Calculated properties

crystal  symmetry  theory  remark  surface energy per unit area [J/m^2]
(1 0 1)-oriented tetragonal CoPt surface  P4/nmm, tetragonal  r2SCAN  perhaps lowered by a distortion  1.97